According to PBE, Ni6Sn2BiSb (Pmm2) has a D(E) averaged from about 0.4 eV below to about 0.4 eV above EF of 0.516 states/eV per atom.